Computed values

DFT-r2SCAN run on rhombohedral Ti₃N in R3̄c, No. 167, Tiᵢ×, calculated in a cell of 32 atoms (remark: doubtful: the result may have an error that comes from the set-up or the analysis) finished: largest shift of a host atom = 1.698 Å
DFT-r2SCAN run on Ba4Pd3 in I-43d, neutral Ba interstitial, 28-atom cell finished: largest shift of a host atom = 3.041 Å
DFT-r2SCAN run on orthorhombic Ba₃SiO in Imma, No. 74, V_{Ba}× (site 1 of 2), calculated in a cell of 30 atoms finished: largest shift of a host atom = 0.282 Å
DFT-r2SCAN run on Fe3Co5 in R-3m, neutral B interstitial, 32-atom cell finished: largest shift of a host atom = 0.395 Å
DFT-r2SCAN run on orthorhombic cadmium orthostannate, Tiᵢ×, calculated in a cell of 28 atoms finished: largest shift of a host atom = 1.050 Å
DFT-PBEsol run on tetragonal Al₄Co₂Fe in I4/mmm, No. 139, Xeᵢ×, calculated in a cell of 28 atoms finished: largest shift of a host atom = 0.475 Å
DFT-r2SCAN run on monoclinic CsC₂O₂ in C2/m, No. 12, Hᵢ×, calculated in a cell of 40 atoms finished: largest shift of a host atom = 0.395 Å
r2SCAN+D3(BJ) run on monoclinic Al₂Te₂ClBr in Cm, No. 8, Brᵢ×, calculated in a cell of 36 atoms finished: largest shift of a host atom = 2.318 Å
DFT-r2SCAN run on ScZrP2 in R-3m, neutral N interstitial, 52-atom cell finished: largest shift of a host atom = 0.352 Å
DFT-r2SCAN run on cubic IrScBa₂O₆ in Fm3̄m, No. 225, Baᵢ×, calculated in a cell of 30 atoms finished: largest shift of a host atom = 0.615 Å
DFT-HSE06 run on triclinic PbK₂SSe in P1̄, No. 2, S_{Se}×, calculated in a cell of 30 atoms finished: largest shift of a host atom = 0.117 Å
DFT-r2SCAN run on hexagonal InSc₄GeC₂ in P6̄m2, No. 187, Geᵢ×, calculated in a cell of 32 atoms finished: largest shift of a host atom = 0.386 Å
DFT-r2SCAN run on CsMg4SbBi2 in P4/mmm, neutral Cs interstitial, 32-atom cell finished: largest shift of a host atom = 0.195 Å
DFT-r2SCAN run on tetragonal LaMgSb₂ in P4/nmm, No. 129, Laᵢ×, calculated in a cell of 64 atoms finished: largest shift of a host atom = 0.531 Å
DFT-r2SCAN run on cubic Cu₆ScO₈ in Fm3̄m, No. 225, Cuᵢ×, calculated in a cell of 60 atoms finished: largest shift of a host atom = 0.050 Å
DFT-r2SCAN run on La3CuN3 in P4/mmm, neutral H interstitial, 28-atom cell finished: largest shift of a host atom = 0.082 Å
DFT-r2SCAN run on Sc6Sn2N in Fm-3m, neutral Sc interstitial, 36-atom cell (remark: doubtful: the result may have an error that comes from the set-up or the analysis) finished: largest shift of a host atom = 1.722 Å
DFT-r2SCAN run on monoclinic Mo₅Ta₁₁ in Pm, No. 6, Mo_{Ta}× (site 2 of 8), calculated in a cell of 32 atoms finished: largest shift of a host atom = 0.046 Å
DFT-r2SCAN run on VGe2 in I4/mmm, neutral O interstitial, 27-atom cell finished: largest shift of a host atom = 0.295 Å
DFT-r2SCAN run on orthorhombic ordered In₀.₈₇₅Al₀.₁₂₅Sb in Amm2, No. 38, Alᵢ×, calculated in a cell of 32 atoms finished: largest shift of a host atom = 2.892 Å
DFT-r2SCAN run on La8Ge5Sn in I-4, neutral Ge interstitial, 28-atom cell finished: largest shift of a host atom = 0.542 Å
DFT-PBEsol run on orthorhombic ordered Hf₀.₅Ti₀.₅O₂ in Pnc2, No. 30, Tiᵢ×, calculated in a cell of 24 atoms finished: largest shift of a host atom = 0.205 Å
DFT-r2SCAN run on GeSi11 in P31m, neutral Li interstitial, 36-atom cell finished: largest shift of a host atom = 0.072 Å
r2SCAN+D3(BJ) run on RbO8 in P4/mmm, neutral O interstitial, 36-atom cell (remark: doubtful: the cell, or its vacuum, may be too small for this result) finished: largest shift of a host atom = 0.799 Å
DFT-r2SCAN run on trigonal Sn₂Cu₄Sc₃ in P31m, No. 157, V_{Sc}×, calculated in a cell of 27 atoms finished: largest shift of a host atom = 0.372 Å
DFT-r2SCAN run on Y3ScIn4N8 in Cm, neutral O interstitial, 32-atom cell finished: largest shift of a host atom = 0.585 Å
DFT-r2SCAN run on tetragonal Bi₂Sc₂Rb₂Se in I4/mmm, No. 139, Oᵢ×, calculated in a cell of 35 atoms finished: largest shift of a host atom = 1.633 Å
DFT-r2SCAN run on Li3RhH4 in Cmcm, neutral Li interstitial, 48-atom cell (remark: doubtful: the result may have an error that comes from the set-up or the analysis) finished: largest shift of a host atom = 2.592 Å
DFT-r2SCAN run on monoclinic MoLi₂OF₅ in Cm, No. 8, Cuᵢ×, calculated in a cell of 27 atoms finished: largest shift of a host atom = 2.083 Å
DFT-r2SCAN run on Ti3IrO in I4/mcm, neutral H interstitial, 30-atom cell finished: largest shift of a host atom = 0.181 Å
DFT-PBEsol run on Zr3PdAu2Zn3 in P-62m, neutral Zn interstitial, 27-atom cell finished: largest shift of a host atom = 2.000 Å
DFT-r2SCAN run on tetragonal GaZn₂AuSr in I4mm, No. 107, Gaᵢ×, calculated in a cell of 25 atoms finished: largest shift of a host atom = 2.010 Å